Calculated properties

- Al substituting for W at the coincidence interface of tetragonal WSi2(110) with Si-terminated 3C-SiC(111), one solute atom per 0.71 nm², matched at 4:9 surface cells, rotated by 0.2°, SiC strained by -1.7% and -2.5%: RPBE (remark: the same calculation in r2SCAN missed its lab check; an idealized interface, with no sites tried inside the SiC; includes a transfer of charge that parted faces wouldn't have) Rice-Wang change in work of separation per solute atom, solute on the SiC fracture surface (negative if embrittling) -1.69 eV
- Sn on the Si site at the (011) twin boundary in MnP-type NiSi, one solute per 0.66 nm² of boundary area: RPBE (remark: not checked against measurements) change in Griffith work of interfacial separation per solute atom (Rice-Wang, negative if embrittling), solute at the energetically preferred site on either fracture surface -1.49 eV
- Ru on Sc sites at the coincidence-matched interface of N-terminated wurtzite AlN(0001̄) with Al₃Sc(111), one impurity atom per 1.16 nm², near-coincidence match of 4:13 surface cells, in-plane rotation 13.9°, misfit accommodated by straining AlN 3.2% and 3.2%: PBEsol (remark: the same calculation in r2SCAN missed its lab check; an idealized interface, with no sites tried inside the AlN; the fracture surfaces are metastable; the conductor would break within itself first) Rice-Wang change in work of separation per solute atom, solute on the Al₃Sc fracture surface (negative if embrittling) -0.40 eV
- Mg on the Co sublattice at the coincidence-matched interface of Si-terminated CoSi₂(111) and bilayer graphene, area per solute 1.10 nm², commensurate at 3:7 surface cells, twist angle of 10.9°, in-plane strains of 0.1% and 0.1% in the graphene: rev-vdW-DF2 (remark: the same calculation in r2SCAN missed its lab check; an idealized interface, with no sites tried inside the graphene) Rice-Wang change in work of separation per solute atom, solute on the CoSi₂ fracture surface (negative if embrittling) 0.18 eV
- F in an interstitial site at the (112̄1) twin boundary of WC-structured TaN, one solute per 0.66 nm² of boundary area: r²SCAN (remark: not checked against measurements; the host has moments that may be an artifact) change in Griffith work of interfacial separation per solute atom (Rice-Wang, negative if embrittling), solute at the energetically preferred site on either fracture surface -5.25 eV, work of separation with solute minus that without, per area (solute at the most stable site of either fracture surface) -1.28 J/m^2, energy to transfer the solute from an interstitial site in bulk TaN to its most stable site on either fracture surface -6.36 eV
- molybdenum atom replacing rhodium at the Σ3 [11̄0](111) symmetric tilt grain boundary in RhAl of CsCl type, one solute per 0.61 nm² of boundary area: PBEsol (remark: not checked against measurements; the fracture surfaces are metastable) change in Griffith work of interfacial separation per solute atom (Rice-Wang, negative if embrittling), solute at the energetically preferred site on either fracture surface 1.20 eV
- Zr at the coincidence interface between Ru(0001) and β-Si₃N₄(0001), one impurity atom per 1.58 nm², near-coincidence match of 25:3 surface cells, in-plane rotation 30°, misfit accommodated by straining Si₃N₄ 2.6% and 2.6%: RPBE (remark: the same calculation in r2SCAN missed its lab check; an idealized interface, with no sites tried inside the Si3N4; the fracture surfaces are metastable; includes a transfer of charge that parted faces wouldn't have) Rice-Wang change in work of separation per solute atom, solute on the Si₃N₄ fracture surface (negative if embrittling) 0.17 eV
- C at the coincidence interface of Ru(0001) with TiN(001), one solute atom per 1.01 nm², matched at 16:11 surface cells, rotated by 4.3°, TiN strained by 3.1% and -0.2%: r²SCAN (remark: this method missed its lab check; an idealized interface, with no sites tried inside the TiN) Rice-Wang change in work of separation per solute atom, solute on the TiN fracture surface (negative if embrittling) 1.57 eV, solute-induced change in the work of separation per unit area, with the solute left on the TiN fracture surface 0.25 J/m^2
- C substituting for Si at the coincidence interface of C54 TiSi2(001) with N-terminated TiN(111), one solute atom per 1.38 nm², matched at 7:19 surface cells, rotated by 4.2°, TiN strained by -3.1% and -3.6%, with a the shortest axis and c the longest: PBEsol (remark: the same calculation in r2SCAN missed its lab check; an idealized interface, with no sites tried inside the TiN; the conductor would break within itself first; the fracture surfaces are metastable) Rice-Wang change in work of separation per solute atom, solute on the TiSi₂ fracture surface (negative if embrittling) -0.87 eV
- interstitial H at the metastable form of the coincidence interface of Si-terminated NiSi2(111) with O-terminated α-quartz SiO2(0001), one impurity atom per 0.88 nm², near-coincidence match of 7:4 surface cells, in-plane rotation 19.1°, misfit accommodated by straining SiO₂ 2.4% and 2.4%: PBEsol (remark: the same calculation in r2SCAN missed its lab check; an idealized interface, with no sites tried inside the SiO2; the partner has distorted; the clean interface may be only metastable; may depend strongly on the coverage; the conductor would break within itself first; the fracture surfaces are metastable; the bare oxygen-rich face may have a lower form) Rice-Wang change in work of separation per solute atom, solute on the NiSi₂ fracture surface (negative if embrittling) -0.38 eV
- O interstitial at the CoSi₂(111)/3C-SiC(111) coincidence interface with both sides Si-terminated, one impurity atom per 1.10 nm², near-coincidence match of 9:13 surface cells, in-plane rotation 13.9°, misfit accommodated by straining SiC 1.5% and 1.5%: PBEsol (remark: the same calculation in r2SCAN missed its lab check; an idealized interface, with no sites tried inside the SiC) Rice-Wang change in work of separation per solute atom, solute on the CoSi₂ fracture surface (negative if embrittling) 0.20 eV
- Mo substituting for Si at the Σ5 (310)[001] symmetric tilt grain boundary in fluorite CoSi2, one solute atom per 0.89 nm²: RPBE (remark: not checked against measurements; the fracture surfaces are metastable; the host has moments that may be an artifact) Rice-Wang change in cleavage work per impurity atom (negative when embrittling), impurity left in place on cleavage 0.57 eV